Compound  Space group  Theory  Linear birefringence  Refractive index n
BiTlTe$_{2}$  R$\bar{3}$m  r2SCAN, of the electrons alone, at long wavelengths  0.274  4.822
Ti$_{2}$PoO$_{6}$  C2/c  HSE06, of the electrons alone, at long wavelengths  0.122  2.415